CaMgAsH (P3m1)
functional: r²SCAN
r2SCAN electronic dielectric constant: 6.97

TaNbN2Cl2 (Pmmn)
functional: r2SCAN+rVV10
width of the transparency window above the lowest plasmon: 0.62 eV
hyperbolic bandwidth: 2.45 eV
chroma: 17
color coordinate L*: 73
a* (redness/greenness): -7
b* (yellowness/blueness): 16

Nb3N4 (Pm-3m)
functional: r2SCAN, from the optical spectrum
Drude plasma energy ħω_p: 7.07 eV

Zn3Te (Pm-3m)
functional: r2SCAN+rVV10
ΔH_f: 0.30 eV atom⁻¹

Ta2ReSe6 (Cm)
functional: r2SCAN with spin-orbit coupling
r2SCAN mean spin splitting at E_F: 148 meV

ZnGa5Se6 (P-3m1)
functional: r2SCAN+D4
calculated density: 5.01 g cm⁻³
decomposition energy (negative if stable): 38 meV per atom

orthorhombic calcium metatantalate
functional: r2SCAN, averaged at 300 K
average hole effective mass: 6.48 m_e

W3SiP2 (P-62m)
functional: r²SCAN
ρ(300 K) for 8 nm × 8 nm wire from r2SCAN: 18.1 μΩ·cm

CoB2N2 (P3m1)
functional: r²SCAN
ΔH_f: -0.88 eV atom⁻¹

LiPdCd2 (Fm-3m)
functional: r²SCAN
hyperbolic bandwidth: 0.00 eV
chroma: 34
color coordinate L*: 92
a* (redness/greenness): -2
b* (yellowness/blueness): 34
plasma energy (minimum over polarisation directions): 8.04 eV

Cu6Hg3Sb4S12 (R3)
functional: harmonic phonons in HSE06 (as a correction to r2SCAN's)
wavenumber of the lowest-lying q = 0 optical phonon at the HSE06 level (negative for an unstable mode): 38 cm^-1
average vibrational frequency calculated with the HSE06 hybrid functional: 172 cm^-1
maximum phonon frequency (HSE06): 358 cm^-1
E_ZPE from HSE06 phonons: 32.0 meV per atom
1D u_rms (Cu, 0 K, HSE06): 0.0562 Å
average vibrational frequency of Cu (HSE06): 104 cm^-1

SrMgPF (P4/nmm)
functional: HSE06
calculated bandgap energy: 2.47 eV

LiN (Immm)
functional: PBEsol
phonon-limited TCR at 300 K: 0.44 % per K

NaI (sodium iodide) (R-3m)
functional: a fit to the RPA's screening (on r2SCAN's bands)
screening wave vector: 1.13 Å⁻¹

BaSnBr3F (P21/m)
functional: r2SCAN+rVV10
volume: 31.6 Å3/atom

TlCu2Te2 (I4/mmm)
functional: r²SCAN
calculated density: 7.79 g cm⁻³
decomposition energy (negative if stable): -31 meV per atom
cohesive energy: 3.08 eV atom⁻¹
D(E_F): 0.33 per eV per atom